{"compound": "O-vacancy defect near the HfO2(100) (orthorhombic)/Al2O3 (amorphous) interface", "system": "3.9 Å into the amorphous Al2O3 from interface 2, at a site bonded to 3 Al", "method": "r2SCAN meta-GGA", "remark": "one site in one model; a metastable level in HSE06; a nearby site is lower; a lower state of another sort isn't counted; includes a wider rearrangement of the stack; not converged with the cell's size; a lower structure may be missing; the same calculation in HSE06 missed its lab check", "E_t − E_V (+2/+1, o-HfO2) [eV]": 3.85}